Calculated properties

a free-standing (101) film of 6 cation layers cut from tetragonal (P42/nmc) HfO2, indexed on a 3.6 × 3.6 × 5.2 Å cell, bare, doped with 2 In for Hf and 1 O vacancy per 45 Å² cell, dopants in the middle layers by PBEsol on r2SCAN+rVV10 geometries (remark: not checked against measurements; the doped film is only metastable) -> solution energy (taking up bixbyite In2O3 and giving off monoclinic HfO2) 0.910 eV per In, magnitude of the doping-induced change in the vacuum-level step 0.59 eV